* SiH₂CH₃/C54-TiSi₂(111) (Si termination, F precoverage 15.4 nm⁻²), 1.36 nm² of surface per periodic cell: rev-vdW-DF2 (remark: the surface itself rearranges; the layer rearranges into a lower form than its reference; the layer has a lower arrangement that the search missed; may include a further rebuilding of the surface) nearest-neighbour distance from adsorbate Si to surface Si 2.39 Å, internal C-H bond length of the adsorbate 1.10 Å, internal C-Si bond length of the adsorbate 1.87 Å, maximum Si–H bond distance in the adsorbate 1.50 Å